Relaxed structures from a DFT study of Ag on In's site in InAl7N8 (Cm)

They can include metastable forms and reference structures, such as a clean host or a free molecule. Learned potentials proposed many of the starting structures, and made any amorphous part.

A periodic cell (AgAl28In3N32, charge +2), relaxed in HSE06 with forces of up to 0.18 eV/Å left:
64
Lattice="-5.0701 6.3149 5.4776 5.0701 6.3149 -5.4776 -5.1002 6.3149 -5.4806" pbc="T T T"
Al 0.013 11.063 -8.122
N -0.729 9.496 -7.431
Al -2.614 9.493 -7.299
Al -2.523 12.632 -7.283
N -0.593 12.633 -7.256
Al -2.613 15.771 -7.3
Al -5.084 9.488 -5.481
In -0.022 9.48 -5.467
N 2.087 9.459 -5.451
In -5.087 12.631 -5.47
N -2.984 12.627 -5.454
Al -5.066 15.764 -5.472
Al -0.053 6.309 -5.442
N 1.921 6.316 -5.446
N -3.162 9.478 -5.442
N -3.15 15.77 -5.441
N -0.699 7.778 -4.475
Al -2.576 7.926 -4.489
Al 2.486 7.886 -4.51
N -5.751 10.913 -4.467
Al -2.545 11.062 -4.504
Al -2.541 14.192 -4.503
N -5.745 14.344 -4.464
N -5.772 8.02 -4.439
N -0.664 11.171 -4.426
N -5.724 17.25 -4.419
N -3.171 4.715 -2.685
Al -0.029 4.772 -2.722
N 1.893 4.763 -2.707
Al -5.074 7.884 -2.668
N -3.179 7.917 -2.69
Al -0.03 7.867 -2.718
N 1.89 7.871 -2.709
Al -5.106 11.02 -2.719
N -3.186 11.043 -2.695
Al 0.027 11.023 -2.71
Al -5.106 14.246 -2.716
N -3.19 14.226 -2.697
N -5.797 9.456 -1.959
N -0.706 12.654 -1.992
N -0.712 6.319 -1.939
Al -7.593 12.625 -1.865
Al -2.502 3.15 -1.801
N -0.578 3.173 -1.808
Al -2.592 6.317 -1.804
Al -2.498 9.485 -1.805
N -0.574 9.472 -1.801
N -5.674 12.631 -1.812
Al -2.662 12.639 -1.816
N -3.137 6.32 0.047
In -5.074 9.466 -0.003
N -2.96 9.494 0.03
N -8.065 12.597 0.014
Ag -0.026 12.594 -0.003
Al -5.087 6.322 0.072
Al -2.536 4.727 0.956
N -5.728 7.788 1.047
Al -2.528 7.906 0.961
Al -7.633 11 0.994
Al -2.575 11.069 0.975
N -5.758 11.156 1.003
N -3.153 4.741 2.772
Al -5.04 7.947 2.759
N -3.15 7.891 2.779

A periodic cell (AgAl28In3N32, charge +2), relaxed in DD-RSH-CAM:
64
Lattice="-5.0701 6.3149 5.4776 5.0701 6.3149 -5.4776 -5.1002 6.3149 -5.4806" pbc="T T T"
Al 0.009 11.056 -8.123
N -0.728 9.491 -7.433
Al -2.61 9.486 -7.304
Al -2.525 12.631 -7.283
N -0.593 12.631 -7.262
Al -2.611 15.774 -7.305
Al -5.079 9.496 -5.48
In -0.02 9.474 -5.469
N 2.09 9.465 -5.455
In -5.089 12.629 -5.463
N -2.984 12.63 -5.455
Al -5.071 15.759 -5.472
Al -0.046 6.315 -5.438
N 1.934 6.316 -5.442
N -3.155 9.475 -5.445
Al -0.024 12.634 -5.403
N -3.152 15.778 -5.446
N -0.691 7.777 -4.464
Al -2.56 7.935 -4.483
Al 2.478 7.895 -4.508
N -5.751 10.911 -4.462
Al -2.55 11.067 -4.504
Al -2.544 14.195 -4.506
N -5.749 14.345 -4.46
N -5.78 8.048 -4.423
N -0.669 11.167 -4.431
N -5.744 17.217 -4.403
N -3.173 4.721 -2.688
Al -0.026 4.772 -2.712
N 1.893 4.76 -2.704
Al -5.074 7.889 -2.66
N -3.182 7.912 -2.691
Al -0.027 7.861 -2.711
N 1.888 7.872 -2.704
Al -5.103 11.019 -2.719
N -3.188 11.037 -2.697
Al 0.022 11.018 -2.718
Al -5.104 14.243 -2.716
N -3.192 14.229 -2.7
N -5.798 9.458 -1.961
N -0.729 12.649 -2.03
N -0.713 6.317 -1.934
Al -7.582 12.629 -1.875
Al -2.502 3.151 -1.804
N -0.577 3.166 -1.807
Al -2.589 6.317 -1.799
Al -2.501 9.483 -1.803
N -0.575 9.473 -1.803
N -5.671 12.63 -1.809
Al -2.672 12.637 -1.82
N -3.144 6.317 0.048
In -5.082 9.474 0
N -2.967 9.488 0.027
N -8.004 12.608 0.014
Ag -0.019 12.605 -0.009
Al -2.532 4.726 0.957
N -5.734 7.788 1.038
Al -2.528 7.905 0.958
Al -7.619 10.998 0.997
Al -2.582 11.059 0.975
N -5.749 11.167 1.014
N -3.16 4.746 2.775
Al -5.049 7.942 2.751
N -3.159 7.887 2.775
